Calculated properties

Calculations on a C atom (in C3H9Si; bonded to 3 H and Si; one of 3 alike) of reacted SiMe3Cl (split into C3H9Si (on Si) and Cl (on Si)) on bare NiSi(010), in the setting Pnma, whose b is the shortest axis (coverage 0.89 per nm²) with PBEsol ΔSCF on r2SCAN+rVV10 geometries (remark: not checked against measurements; the thin slab distorts; the surface is metastable, as it has a lower form; other products may be lower) yield a core-level C 1s binding-energy shift (relative to C bonded to 3 H and Si in gaseous SiMe3Cl, after adding the adsorbate-free surface's work function) of -1.84 eV.